First-principles data

Task: estimate the DFT-PBE result for Mn$_{6}$Rh$_{7}$Ga$_{16}$ in No. 225.
Answer: maximum atom-resolved spin moment 3.380 μB

Q: What does PBE+U give for Mn$_{3}$Ta$_{4}$O$_{13}$ in No. 8?
A: The maximum atom-resolved spin moment is 4.590 μB.